Simulation summary

LAK run on InGa3P2Sb2 in #115 finished: ΔHf = -0.4 eV per atom
r2SCAN+SOC run on ScAuAg in #107 finished: average volume per atom = 18 Å3/atom